Q: What does LDA give for monoclinic W7Ta (P2/m)?
A: The density of states N(E) averaged over approximately EF ± 0.2 eV is 0.417 states/eV per atom.

Task: estimate the revPBE result for a two-dimensional crystal of WNbS2Se2 (in-plane strain: +4.5%, biaxial).
Answer: density of states N(E) averaged over approximately EF ± 0.2 eV 0.465 states/eV per atom, total energy per atom referenced to zero strain 52.21 meV/atom and mean in-plane stress (σxx + σyy)/2 (negative in compression) 5.234 N/m

As measured, Pt (Fm-3m) at ambient pressure has a plasma energy of 5.1 eV.
Q: What does PBE give for Pt (6 GPa)?
A: The density of states N(E) averaged over approximately EF ± 0.2 eV is 1.808 states/eV per atom, the average vF is 4.267 10⁵ m/s, the ħω_p (directional average) is 8.716 eV and the orientation-averaged ρλ product is 3.516 10⁻¹⁶ Ω m².

Task: estimate the PBE result for tetragonal Ru2CaP2 (I4/mmm) (constrained to the CaFe2P2 lattice).
Answer: density of states N(E) averaged over approximately EF ± 0.2 eV 0.419 states/eV per atom